First-principles data

La3Rh9SiB5 in P-62m, #189, spin-orbit: if heavy by r2SCAN meta-GGA -> logarithmic average phonon frequency ω_log in r2SCAN, including any spin-orbit correction 12.7 meV, r2SCAN London penetration depth λL in the clean limit, including any SOC correction 54 nm, coherence length ξ of the defect-free superconductor from r2SCAN, with any correction for spin-orbit interaction 130 nm, relative spread of the superconducting gap over the Fermi surface (r2SCAN, with any SOC correction) 88 %, product λ⟨ω²⟩ of EPC constant and mean square phonon frequency in r2SCAN, with any SOC correction 377 meV²